Computed values

Formula	Symmetry	System	Theory	Remark	Result
Ti2NbAl9	Immm, orthorhombic	-	r2SCAN meta-GGA	-	near-Fermi-level density of states (DOS, window half-width ≈ 0.4 eV) 0.346 states/eV per atom
ThCr2Si2-type BaRu2As2	-	-	DFT (PBEsol)	-	near-Fermi-level density of states (DOS, window half-width ≈ 0.4 eV) 0.405 states/eV per atom
Pd2Si	P31m, trigonal	-	HSE06 hybrid DFT	-	near-Fermi-level density of states (DOS, window half-width ≈ 0.4 eV) 0.165 states/eV per atom
Y3GaSi3	Imm2, orthorhombic	neutral Ga on the Si site (3-fold site), 35-atom cell	HSE06 hybrid DFT	-	near-Fermi-level density of states (DOS, window half-width ≈ 0.4 eV) 0.358 states/eV per atom
U2N2Te	P-3m1, trigonal	neutral N vacancy, 30-atom cell	HSE06 hybrid DFT	-	near-Fermi-level density of states (DOS, window half-width ≈ 0.4 eV) 0.267 states/eV per atom; near-E_F spin polarization 81.76 %; net μ_spin per cell 26.98 μ_B; largest atomic spin magnetic moment 1.785 μ_B
Mg2LaPt2	P2/m, monoclinic	In substitutional on Mg, 1 in 12	HSE06 hybrid DFT	-	near-Fermi-level density of states (DOS, window half-width ≈ 0.4 eV) 0.435 states/eV per atom
WMo2C3	P-62m, hexagonal	N substitutional on C, 1 in 18	HISS	-	near-Fermi-level density of states (DOS, window half-width ≈ 0.4 eV) 0.096 states/eV per atom
ordered Mg0.75Zn0.25Ga	P-1, triclinic	neutral O interstitial defect, 32-atom cell	HSE06 hybrid DFT	-	near-Fermi-level density of states (DOS, window half-width ≈ 0.4 eV) 0.282 states/eV per atom
RuNi4	I4/m, tetragonal	neutral C interstitial defect, 30-atom cell	DFT (PBEsol)	doubtful: the average over energy may be far from the value at the Fermi level itself, and can even change the other way	near-Fermi-level density of states (DOS, window half-width ≈ 0.4 eV) 1.474 states/eV per atom
ZrMoZn4	F-43m, cubic	neutral Zr on the Zn site, 24-atom cell	HSE12	doubtful: the average over energy may be far from the value at the Fermi level itself, and can even change the other way	near-Fermi-level density of states (DOS, window half-width ≈ 0.4 eV) 0.348 states/eV per atom
Pt3Cu2Al3	P4mm, tetragonal	-	vdW-DF-C09	-	near-Fermi-level density of states (DOS, window half-width ≈ 0.4 eV) 0.374 states/eV per atom
CaLa2Pt2	P4/mbm	neutral Pt interstitial, 30-atom cell	HISS	-	near-Fermi-level density of states (DOS, window half-width ≈ 0.4 eV) 0.591 states/eV per atom
RuO2	Pa-3	P substituting for O, 1 in 32	DFT (PBEsol)	-	near-Fermi-level density of states (DOS, window half-width ≈ 0.4 eV) 0.581 states/eV per atom
L12 TiIr3	-	Pt substitutional on Ti, 1 in 8	r2SCAN meta-GGA	-	near-Fermi-level density of states (DOS, window half-width ≈ 0.4 eV) 0.709 states/eV per atom
WSi7C8	Pm, monoclinic	-	r2SCAN meta-GGA	-	near-Fermi-level density of states (DOS, window half-width ≈ 0.4 eV) 0.130 states/eV per atom
Mg2ScSn	P4/mmm, tetragonal	-	DFT (PBEsol)	-	near-Fermi-level density of states (DOS, window half-width ≈ 0.4 eV) 0.394 states/eV per atom
HfRhAl	Pnma, orthorhombic	Zn substitutional on Al, 1 in 8	DFT (PBEsol)	-	near-Fermi-level density of states (DOS, window half-width ≈ 0.4 eV) 0.487 states/eV per atom
Ti6PdIn	Pm-3, cubic	neutral Pd vacancy, 32-atom cell	DFT (PBEsol)	-	near-Fermi-level density of states (DOS, window half-width ≈ 0.4 eV) 1.310 states/eV per atom
Hf3Cu4Si2	P-62m, hexagonal	-	r2SCAN-L	-	near-Fermi-level density of states (DOS, window half-width ≈ 0.4 eV) 0.337 states/eV per atom
Hf6CoP2	P31m	Ti substituting for Hf (11-fold site), 1 in 36	HSE06 hybrid DFT	-	near-Fermi-level density of states (DOS, window half-width ≈ 0.4 eV) 0.473 states/eV per atom
La2CrGa6	Fm-3m, cubic	neutral La vacancy, 36-atom cell	N12	not the ground state	near-Fermi-level density of states (DOS, window half-width ≈ 0.4 eV) 0.573 states/eV per atom
Ta14WMo	P4/mmm	-	DFT (PBEsol)	-	near-Fermi-level density of states (DOS, window half-width ≈ 0.4 eV) 1.181 states/eV per atom
HgSb2	P-3m1, trigonal	neutral Hg vacancy, 27-atom cell	r2SCAN+rVV10	doubtful	near-Fermi-level density of states (DOS, window half-width ≈ 0.4 eV) 0.291 states/eV per atom
Nb2Rh9Zn	P4/mmm, tetragonal	neutral Nb on the Zn site, 48-atom cell	r2SCAN+SOC	-	near-Fermi-level density of states (DOS, window half-width ≈ 0.4 eV) 0.746 states/eV per atom
fluorite-type CoSi2	Fm-3m	Pd substituting for Si, 1 in 32	r2SCAN meta-GGA	-	near-Fermi-level density of states (DOS, window half-width ≈ 0.4 eV) 0.374 states/eV per atom
Ti2B3	Cmcm, orthorhombic	neutral B self-interstitial, 50-atom cell	r2SCAN meta-GGA	-	near-Fermi-level density of states (DOS, window half-width ≈ 0.4 eV) 0.288 states/eV per atom
La12Sc6CoPt11	Amm2	-	HSE06 hybrid DFT	-	near-Fermi-level density of states (DOS, window half-width ≈ 0.4 eV) 0.805 states/eV per atom
ScHf2TaC4	P2/m	neutral Hf vacancy (site 1 of 2), 32-atom cell	AM05	-	near-Fermi-level density of states (DOS, window half-width ≈ 0.4 eV) 0.281 states/eV per atom
Ti2V5W5	P3m1, trigonal	neutral Ti vacancy (14-fold site), 36-atom cell	DFT (PBEsol)	-	near-Fermi-level density of states (DOS, window half-width ≈ 0.4 eV) 1.186 states/eV per atom
CoNiSi4	Pmmn	neutral H interstitial, 24-atom cell	AM05	-	near-Fermi-level density of states (DOS, window half-width ≈ 0.4 eV) 0.157 states/eV per atom
Ti5Si4	P41212	-	r2SCAN meta-GGA	-	near-Fermi-level density of states (DOS, window half-width ≈ 0.4 eV) 0.598 states/eV per atom
Sc5SnBi4	I4/m, tetragonal	Ag substitutional on Bi, 1 in 12	r2SCAN+SOC	-	near-Fermi-level density of states (DOS, window half-width ≈ 0.4 eV) 0.281 states/eV per atom